Computed values

A Cl atom (bonded to Ti of the surface; one of 2 alike) of intact adsorbed SOCl2 on bare TiN(100) (coverage 0.86 per nm²) was studied in r²SCAN+rVV10 (remark: partly dissociated, with a bond stretched by over 18%; at best metastable, as a reacted form is lower), where its length of the Cl-Ti bond to the substrate equals 2.50 Å and its vertical offset Δz from the highest non-H atom of the pre-adsorption surface equals 2.5 Å.